1. θ-Al2O3 (C2/m), F on O's site next to N on O's site, charge -1, spin 1/2, on the O site with 3 Al at a mean 1.83 Å and the O site with 4 Al at a mean 1.93 Å, about C1 symmetry, nucleus: Al with 4 O at 1.78 to 1.85 Å, 2.6 Å from the atom with the most spin: r2SCAN on HSE06 geometries (remark: this charge is never the stable one; the isotropic part lacks core polarization) isotropic ²⁷Al HFCC 239 MHz, ²⁷Al anisotropic hyperfine constant b (A∥ = a + 2b) 16.8 MHz
2. wurtzite AlN (P63mc), B on Al's site next to Hf on Al's site, charge 0, spin 1/2, about C1 symmetry, nucleus: Al with 4 N at 1.85 to 1.90 Å, 3.26 Å from the atom with the most spin: PBEsol on HSE06 geometries (remark: the isotropic part lacks core polarization) isotropic ²⁷Al HFCC 54.3 MHz, ²⁷Al anisotropic hyperfine constant b (A∥ = a + 2b) 2.11 MHz